Task: estimate the PBEsol result for Cs2Mg2S4Sr (C2/m) (under biaxial strain of +1.6% in the (001) plane, other dimensions fixed).
Answer: lowest optical phonon at the zone centre (negative if imaginary) 35.56 cm⁻¹